DFT results

low-density amorphous structure of InGaZnO4 at 5.24 grams per cubic centimetre, Zn atom (bonded to 4 O at 1.91 to 2.08 Å), defect-free, quenched sample 4 / HSE06 on r2SCAN geometries (remark: such values missed their lab check; a learned potential made the glass) / C_Q(⁶⁷Zn) -8.6 MHz
amorphous 1:1:4 indium-gallium-zinc oxide, Zn atom (bonded to 4 O at 1.89 to 2.01 Å), defect-free, quenched sample 1 / r2SCAN with semicore states (remark: such values missed their lab check; a learned potential made the glass) / C_Q(⁶⁷Zn) 13.5 MHz
amorphous In-Zn oxide (In:Zn = 1:3), Zn atom (bonded to 5 O at 1.97 to 2.19 Å), defect-free, quenched sample 4 / r2SCAN with semicore states (remark: such values missed their lab check; a learned potential made the glass) / C_Q(⁶⁷Zn) 22.1 MHz
amorphous In-Ga-Zn oxide (In:Ga:Zn = 1:1:2), Zn atom (bonded to 4 O at 1.90 to 2.10 Å), defect-free, quenched sample 1 / r2SCAN with semicore states (remark: such values missed their lab check; a learned potential made the glass) / C_Q(⁶⁷Zn) 22.3 MHz